Calculated properties

LaAlO3 [Imma] (-1% uniaxial strain along [001]) was studied in MACE-MPA-0+D3(BJ) (machine-learned potential), where its strain-induced change in total energy equals 1.094 meV atom⁻¹ and its stress along the uniaxial loading direction (positive for tension) equals -3.213 GPa.

Within PBE+U, MnCuCdO₄ [Cmcm, no. 63] is found to have a magnetic moment per atom of 0.29 μB/atom.